Calculated properties

PBEsol ΔSCF on r²SCAN+rVV10 geometries gives a surface Ga atom (bonded to 3 As, and to Br of the adsorbate; 0.2 Å below the adsorbate-free surface's top heavy atom) beside reacted HBr (split into Br (on Ga) and H (on As)) on clean GaAs(110) surface (surface coverage 0.74 nm⁻²) (remark: its lab check passed, but had no case like this; other products may be lower) a binding energy offset of the gallium 2p3/2 photoemission peak from the substrate's own peak of -0.21 eV.